According to PBE, Hf2Ti2NbN5 (R3m, #160) (+0.5% equibiaxial strain in (0001)) has a volume of 11 Å³/atom. At the PBEsol level, Zn2GeHfO6 (R3, #146) (+0.8% equibiaxial strain in (0001)) shows a volume of 11 Å³/atom. At the PBE+U level, Bi2MnFeO6 (P21/c, #14) shows a volume of 12 Å³/atom. According to PBEsol, Li2CdZnF6 (R3, #146) (uniaxial strain ∥ [11-20]: +0.8%) has a volume of 11 Å³/atom.